DFT results

Task: estimate the r2SCAN+D3(BJ) result for a neutral missing strontium atom in SrCa2TeO6 in R-3 (supercell of 40 atoms).
Answer: net spin magnetisation per cell 2 Bohr magnetons and highest spin moment of any atom 0.296 Bohr magnetons

Task: estimate the r2SCAN result for Au5In in R32 (remark: doubtful).
Answer: near-Fermi-level density of states (DOS, window half-width ≈ 0.4 eV) 0.312 states/eV per atom

Task: estimate the MACE-MPA-0 (machine-learned potential) result for the (10-10) surface of LaYO2 in R-3m (11.0 Å film).
Answer: E_surf 0.51 J/m²

Q: What does r2SCAN+rVV10 give for substitutional mercury on the aluminum site in zinc-blende AlSb (sublattice concentration 1/27)?
A: The energy of substitution is 1.32 eV.